DFT results

tetragonal intermetallic TiAu4(110) slab [I4/m], d_slab = 13.7 Å / PBEsol / workfunction 5.12 eV
orthorhombic C1 Ge2 Si2 Sn1 [Imm2], Ge_{Sn}^0 center, simulation box of 30 atoms / LDA / mean density of states in a window of roughly ±0.4 eV centred on EF 0.193 states/eV per atom
monoclinic Cl1 H1 O1 Pb1 [C2/m], ultrathin sheet, 2L / rev-vdW-DF2 / ionisation energy 6.10 eV
monoclinic S7 Se1 Sn2 Zr2 [Cm], As_{S} center (site 5 of 5), 1 out of 14 / r2SCANh / cell spin magnetic moment 1 Bohr magnetons / largest local magnetic moment (spin contribution) 0.419 Bohr magnetons
triclinic In3GaAl2N6 (indium gallium aluminum nitride) [P1], O_{N} center (site 2 of 6), 1 out of 12 / PBEsol (remark: doubtful: it relaxed to a cell whose proportions differ from the given one's by over 8%) / energy of substitution -1.95 eV
tetragonal As3 In4 P1 [I-42m], As_{P}^0 center, 32-atom supercell, referenced to the pure elements / PBEsol (remark: doubtful: it includes the strain energy of another functional's geometry) / defect formation energy -0.07 eV
cubic K [Im-3m] / PBEsol / mean density of states in a window of roughly ±0.2 eV centred on EF 0.724 states/eV per atom / average electron speed at the Fermi level 8.386 10⁵ m/s
orthorhombic As1 Ga2 Sb1 [Pmm2], biaxial ε∥ = -0.8% in (100) ∥ {110}_cubic / PBEsol / unit-cell parameter a 4.144 Å / unit-cell parameter b 4.200 Å / c lattice constant 5.854 Å